First-principles data

Sr2Au3Ge (space group R-3m) by r2SCAN → lowest optical phonon at the zone centre (negative if imaginary) 36.84 cm⁻¹
C15 NbCo2 (space group Fd-3m) by PBEsol → lowest optical phonon at the zone centre (negative if imaginary) -79.39 cm⁻¹
AuH5Rb2 (space group I4mm) by HSE06 → lowest optical phonon at the zone centre (negative if imaginary) 60.20 cm⁻¹
GaInTe3 (space group Cmc21) by r²SCAN+D3(BJ) → lowest optical phonon at the zone centre (negative if imaginary) 24.29 cm⁻¹
Si7Ge9 (space group P3m1), +0.8% uniaxial strain along [0001] by Tersoff (force field) → lowest optical phonon at the zone centre (negative if imaginary) 44.13 cm⁻¹
GaIn3N2Sb2 (space group C2/m) by HSE06 → lowest optical phonon at the zone centre (negative if imaginary) -129.4 cm⁻¹
C2TaW2 (space group Immm) by PBEsol → lowest optical phonon at the zone centre (negative if imaginary) 129.8 cm⁻¹
Br4Cl2CsNaTe (space group C2) by HSE12 → lowest optical phonon at the zone centre (negative if imaginary) 17.48 cm⁻¹
barium hexafluoroplumbate (space group R-3), [1-100]–[0001] shear strain: +2.25% by PBEsol → lowest optical phonon at the zone centre (negative if imaginary) 79.08 cm⁻¹, mean electronic relative permittivity 2.780, long-wavelength refractive index (mean over directions) 1.667
Zr2Te3SeCl4 (space group Cm) by PBEsol (remark: doubtful: it relaxed to a cell whose proportions differ from the given one's by over 8%) → lowest optical phonon at the zone centre (negative if imaginary) 57.77 cm⁻¹
CSi3Ta8 (space group P422) by MACE-MPA-0 (machine-learned potential) → lowest optical phonon at the zone centre (negative if imaginary) -151.8 cm⁻¹
hcp lutetium, (11-20) plane strained biaxially by +1% by r2SCAN → lowest optical phonon at the zone centre (negative if imaginary) 66.92 cm⁻¹, electron-phonon coupling constant λ 0.663, electrons' mean free path at 300 K 2.216 nm [experiment: unstrained Lu (P63/mmc): electron–phonon coupling constant = 0.31]
Mg4NaSb3 (space group P4/mmm), external pressure of 2 GPa by MACE-MPA-0 (machine-learned potential) → lowest optical phonon at the zone centre (negative if imaginary) -42.88 cm⁻¹
Al2GaP2Sb (space group Cm) by PBEsol → lowest optical phonon at the zone centre (negative if imaginary) 73.52 cm⁻¹
AcInLi2SSe3 (space group Cm) by PBEsol → lowest optical phonon at the zone centre (negative if imaginary) 66.79 cm⁻¹, mean electronic relative permittivity 7.021, long-wavelength refractive index (mean over directions) 2.650
germanium(IV) fluoride (space group I-43m), external pressure of 6 GPa by r²SCAN+D3(BJ) (remark: doubtful) → lowest optical phonon at the zone centre (negative if imaginary) 151.9 cm⁻¹
CrGa2Se4 (space group P-3m1) by r²SCAN+rVV10 → lowest optical phonon at the zone centre (negative if imaginary) 13.19 cm⁻¹
KCuS (space group Cmcm) by HSE03 → lowest optical phonon at the zone centre (negative if imaginary) 71.93 cm⁻¹
HfZn (space group P4/nmm) by r2SCAN → lowest optical phonon at the zone centre (negative if imaginary) 104.7 cm⁻¹
Sc2Sn (space group P63/mmc) by vdW-DF-cx → lowest optical phonon at the zone centre (negative if imaginary) 69.55 cm⁻¹
F6FrPt (space group R-3m), (0001) plane strained biaxially by +2% by r2SCAN → lowest optical phonon at the zone centre (negative if imaginary) 40.76 cm⁻¹
Ca2HN2 (space group C2/c) by PET-OMat-S (machine-learned potential) → lowest optical phonon at the zone centre (negative if imaginary) 146.6 cm⁻¹
Ag3Al (space group Cmmm) by HSE06 → lowest optical phonon at the zone centre (negative if imaginary) 37.98 cm⁻¹
Cl4Cs2Yb (space group I4/mmm), external pressure of 4.5 GPa by HSE06 → lowest optical phonon at the zone centre (negative if imaginary) 44.84 cm⁻¹
β-tellurium trioxide by PBEsol → lowest optical phonon at the zone centre (negative if imaginary) 199.6 cm⁻¹, mean electronic relative permittivity 5.344, long-wavelength refractive index (mean over directions) 2.312
zinc(II) oxide (space group F-43m), -2.4% [110] uniaxial strain by Tersoff (force field) → lowest optical phonon at the zone centre (negative if imaginary) 644.0 cm⁻¹
NiV (space group P21/m), uniaxial [010] strain of +1.6%, laterally clamped by HSE12s → lowest optical phonon at the zone centre (negative if imaginary) 49.50 cm⁻¹
S3SeZr2 (space group Pm) by rVV10 → lowest optical phonon at the zone centre (negative if imaginary) 64.02 cm⁻¹
LuZrTi2P2 (space group I4mm), +1.5% biaxial strain in the (001) plane, other dimensions held by r2SCAN → lowest optical phonon at the zone centre (negative if imaginary) 122.5 cm⁻¹
CSi3Sn2 (space group Imm2), (100) plane strained biaxially by +0.75% by r2SCAN → lowest optical phonon at the zone centre (negative if imaginary) 65.53 cm⁻¹
Ga5N2P2Sb (space group R3m) by r2SCAN → lowest optical phonon at the zone centre (negative if imaginary) 37.63 cm⁻¹
Al3PdSc3Si2 (space group P-62m) by PBEsol → lowest optical phonon at the zone centre (negative if imaginary) 142.0 cm⁻¹, resistivity from phonons at 300 K (in the basal plane) 33.16 μΩ cm, resistivity from phonons at 300 K (along c) 56.96 μΩ cm, electron-phonon coupling constant λ 0.357, electrons' mean free path at 300 K 6.178 nm